At the ωB97M-V/SMD//B3LYP-D4 level, the first-order saddle point for water cleavage of the Sc-O bond of Sc(OH)2(H2O)-OSc(OH)2(H2O) (a cluster model of Sc2O3) in the aqueous phase (3 further explicit waters, in pure water, hydrolysis; at this point: Sc-O breaks) shows a Sc-O Wiberg bond order (bond to the leaving group) of 0.06.